{"compound": "LiMnAs", "space_group": "P4/nmm", "system": "(100) surface, 3.8 Å film", "method": "PBEsol", "remark": "not the ground state", "surface energy [J/m^2]": 0.90}
{"compound": "ε-iron (11-20) surface", "system": "7.3 Å film", "observed": "Fe (Im-3m): mean surface energy = 1.95 J/m²", "method": "EAM (force field)", "surface energy [J/m^2]": 1.71}
{"compound": "SnNaSb (10-10) surface", "space_group": "No. 186", "system": "7.5 Å film", "method": "PBE", "remark": "doubtful: it includes the strain energy of another functional's geometry", "surface energy [J/m^2]": 0.48}
{"compound": "MgSiO3 (magnesium metasilicate)", "space_group": "No. 12", "system": "(100) surface plane, 12.3 Å film", "method": "SevenNet-l3i5 (machine-learned potential)", "surface energy [J/m^2]": 0.14}
{"compound": "GdN (gadolinium nitride)", "space_group": "No. 225", "system": "(001) surface plane, 5.0 Å film", "method": "SevenNet-l3i5 (machine-learned potential)", "surface energy [J/m^2]": 0.66}
{"compound": "GaInNSb (11-20) surface", "space_group": "No. 156", "system": "3.9 Å film", "method": "PBE", "remark": "doubtful: it includes the strain energy of another functional's geometry", "surface energy [J/m^2]": 0.22}
{"compound": "Cu2TlSe2", "space_group": "I4/mmm", "system": "(100) surface, 3.8 Å film", "method": "r²SCAN", "surface energy [J/m^2]": 0.30}
{"compound": "Cd2HgSTe2", "space_group": "Imm2", "system": "(010) surface, 8.9 Å film", "method": "r²SCAN", "surface energy [J/m^2]": 0.24}
{"compound": "cubic titanium hydride (110) surface", "system": "6.2 Å film", "method": "RPBE", "remark": "doubtful: it includes the strain energy of another functional's geometry", "surface energy [J/m^2]": 1.56}
{"compound": "MgLa3 (111) surface", "space_group": "No. 221", "system": "8.7 Å film", "method": "PBE", "remark": "doubtful: it includes the strain energy of another functional's geometry", "surface energy [J/m^2]": 0.73}
{"compound": "TiNiSi2", "space_group": "Pmmn", "system": "(100) surface, 3.8 Å film", "method": "PET-OMat-S (machine-learned potential)", "surface energy [J/m^2]": 1.35}
{"compound": "CuCo (11-20) surface", "space_group": "No. 166", "system": "5.0 Å film", "method": "EAM (force field)", "surface energy [J/m^2]": 1.99}
{"compound": "ramsdellite manganese dioxide (001) surface", "system": "4.6 Å film", "method": "PBE", "remark": "not the ground state", "surface energy [J/m^2]": 0.61}
{"compound": "ordered Cd0.2Zn0.8S (11-20) surface", "space_group": "No. 160", "system": "3.8 Å film", "method": "PBEsol", "surface energy [J/m^2]": 0.39}
{"compound": "Ag3Li (100) surface", "space_group": "No. 139", "system": "3.9 Å film", "method": "MACE-MPA-0 (machine-learned potential)", "surface energy [J/m^2]": 0.73}
{"compound": "FeNiB2", "space_group": "Amm2", "system": "(110) surface, 5.2 Å film", "method": "PBEsol", "surface energy [J/m^2]": 2.38}
{"compound": "Cr (chromium)", "space_group": "No. 229", "system": "(001) surface plane, 5.6 Å film", "observed": "Cr (bcc, Im-3m): mean surface energy = 2.2 J/m²", "method": "LDA", "remark": "doubtful: it includes the strain energy of another functional's geometry", "surface energy [J/m^2]": 4.25}
{"compound": "TiWSi2 (010) surface", "space_group": "No. 187", "system": "7.4 Å film", "method": "BLYP", "remark": "doubtful: it includes the strain energy of another functional's geometry", "surface energy [J/m^2]": 1.39}
{"compound": "ordered Cd0.75Zn0.25O (010) surface", "space_group": "No. 12", "system": "8.2 Å film", "method": "PBE", "surface energy [J/m^2]": 1.09}
{"compound": "In3NAs2 (11-20) surface", "space_group": "No. 156", "system": "6.0 Å film", "method": "PBEsol", "surface energy [J/m^2]": 0.47}
{"compound": "TiSiO4 (titanium orthosilicate)", "space_group": "No. 31", "system": "(100) surface plane, 7.0 Å film", "method": "MACE-MPA-0 (machine-learned potential)", "surface energy [J/m^2]": 1.59}
{"compound": "α-quartz silica (0001) surface", "space_group": "No. 152", "system": "5.5 Å film", "observed": "SiO2 (quartz, P3121): mean surface energy = 0.78 J/m² (powder)", "method": "PET-OMAD-S (machine-learned potential)", "surface energy [J/m^2]": 2.35}
{"compound": "Nb2S5 (100) surface", "space_group": "No. 5", "system": "7.8 Å film", "method": "r²SCAN", "surface energy [J/m^2]": 0.08}
{"compound": "Nb2AsP", "space_group": "Imm2", "system": "(010) surface, 8.5 Å film", "method": "PET-MAD-S 1.6 (machine-learned potential)", "surface energy [J/m^2]": 2.56}
{"compound": "wurtzite cadmium selenide (10-10) surface", "system": "15.2 Å film", "method": "PBEsol", "remark": "doubtful: it includes the strain energy of another functional's geometry", "surface energy [J/m^2]": 0.31}
{"compound": "SnMn2W (110) surface", "space_group": "No. 225", "system": "6.5 Å film", "method": "r²SCAN", "remark": "doubtful: it includes the strain energy of another functional's geometry", "surface energy [J/m^2]": 2.35}
{"compound": "Cd2HgS2Se (11-20) surface", "space_group": "No. 156", "system": "6.3 Å film", "method": "MACE-MPA-0 (machine-learned potential)", "surface energy [J/m^2]": 0.27}
{"compound": "PdCoFe2 (110) surface", "space_group": "No. 123", "system": "5.8 Å film", "method": "EAM (force field)", "surface energy [J/m^2]": 1.74}
{"compound": "IrNiGaBi", "space_group": "Pmn21", "system": "(100) surface, 7.8 Å film", "method": "PBEsol", "surface energy [J/m^2]": 1.04}
{"compound": "Al4P3Sb", "space_group": "R3m", "system": "(11-20) surface, 6.0 Å film", "method": "PET-OMAD-S (machine-learned potential)", "surface energy [J/m^2]": 0.85}
{"compound": "MgCdSe2", "space_group": "P63mc", "system": "(10-10) surface, 3.7 Å film", "method": "RPBE", "remark": "doubtful: it includes the strain energy of another functional's geometry", "surface energy [J/m^2]": 0.25}
{"compound": "ordered Mg0.5Hg0.5S (110) surface", "space_group": "No. 123", "system": "13.6 Å film", "method": "PBE", "surface energy [J/m^2]": 0.23}